Simulation summary

According to r2SCAN, TiSi(111)/Si(001) contact with Sn dopant atoms on interfacial Si sites (0.56×10¹⁴ cm⁻²) (remark: an idealized interface; this method failed its lab check) has a segregation energy relative to bulk silicon of -0.51 eV, a segregation energy E_seg from the TiSi interior of -1.81 eV and a ΔSBH for electrons (doped − undoped) of -0.01 eV. According to r2SCAN, crystalline Mo3AlC4 on amorphous ZrO2 with 2 O/nm² between them (remark: a learned potential made the glass; this method failed its lab check) has a WF_eff of 4.006 eV.